Calculated properties

DFT-PBEsol run on RuIrCu2Al8 (space group P422) finished: density of states within about 0.4 eV of the Fermi energy = 0.442 states/eV per atom
AM05 run on YSi3 (yttrium silicide) (space group I4/mmm, no. 139), Ru_{Y} (17-fold site), 1 in 8 finished: density of states within about 0.4 eV of the Fermi energy = 0.368 states/eV per atom